Computed values

* trigonal Hf3SSe3Te2 (space group P3m1), neutral tellurium vacancy defect (site 1 of 2), 36-atom cell, from the pure elements: rev-vdW-DF2 (remark: doubtful: it includes the strain energy of another functional's geometry) ΔE_f 3.27 eV
* orthorhombic Mg2Pt5Au (space group Pbam), neutral gold vacancy defect, 32-atom cell, from the pure elements: DFT-r2SCAN ΔE_f 1.34 eV
* monoclinic NbWMo2Se8 (space group Cm), neutral tungsten antisite on the molybdenum site (site 2 of 2), 24-atom cell, from the pure elements: MACE-MPA-0 (machine-learned potential) (remark: doubtful: it includes the strain energy of another functional's geometry) ΔE_f 0.33 eV
* hexagonal Ta4VN5 (space group P-6m2), neutral oxygen interstitial defect, 40-atom cell, from the pure elements: DFT-HSE06 (remark: doubtful: it includes the strain energy of another functional's geometry) ΔE_f 5.01 eV